Simulation summary

1. rhombohedral CoOsF₆ in R3̄, rhombohedral: r2SCAN+rVV10 net magnetization 0.62 μB/atom
2. monoclinic Co₂Ni₈Zn in C2/m, monoclinic, (100) surface plane, 6.1 Å film: HSE net magnetization 0.96 μB/atom